When Al on Zr's site in monoclinic ZrO2 (P21/c) (charge -1, atom: Zr with 7 O at 2.06 to 2.31 Å, 3.6 Å from the defect) is calculated with HSE06 ΔSCF on r2SCAN geometries (remark: such values missed their lab check, which had only other elements), the Zr 3d core-level shift (CLS) referenced to the ideal bulk crystal is -0.39 eV.